Calculated properties

RhPtNi2 (I-4m2), (100) surface, 3.6 Å film by MACE-MPA-0 (machine-learned potential) => surface energy per unit area 1.95 J m⁻²
GaIr2CaSi (P4/nmm, tetragonal), (100) surface plane, 8.2 Å slab by LDA (remark: doubtful: it includes the strain energy of another functional's geometry) => surface energy per unit area 1.75 J m⁻²
Cr3C (Pnma, orthorhombic), (010) surface plane, 16.5 Å slab by HSE06 (remark: doubtful: it includes the strain energy of another functional's geometry) => surface energy per unit area 3.71 J m⁻²
Ir6NbTi5 (Immm, orthorhombic), (010) surface plane, 10.5 Å slab by PBEsol => surface energy per unit area 3.20 J m⁻²
Zn2MgSrSi2 (P-3m1, trigonal), (11-20) surface plane, 4.2 Å slab by HSE06 (remark: doubtful: it includes the strain energy of another functional's geometry) => surface energy per unit area 0.79 J m⁻²
Fe2CoPt3 (P2/m), (001) surface, 13.0 Å film by r²SCAN+rVV10 (remark: doubtful: it includes the strain energy of another functional's geometry) => surface energy per unit area 2.29 J m⁻²
FeCoPt4Ni2 (I4/mmm), (100) surface, 9.5 Å film by r2SCAN (remark: doubtful: it includes the strain energy of another functional's geometry) => surface energy per unit area 2.27 J m⁻²
HfMg2O4 (C2/m, monoclinic), (100) surface plane, 10.6 Å slab by HSE06 => surface energy per unit area 0.73 J m⁻²
GaPtBa (P213, cubic), (001) surface plane, 13.6 Å slab by r2SCAN => surface energy per unit area 0.80 J m⁻²
Cu2Ti (P63/mmc, hexagonal), (10-10) surface plane, 8.3 Å slab by r2SCAN => surface energy per unit area 1.87 J m⁻²
VNb5 (C2/m, monoclinic), (110) surface plane, 6.1 Å slab by r2SCAN => surface energy per unit area 2.53 J m⁻²
CuAuF6 (P21/c, monoclinic), (010) surface plane, 5.5 Å slab by HSE06 (remark: doubtful: it includes the strain energy of another functional's geometry) => surface energy per unit area 0.00 J m⁻²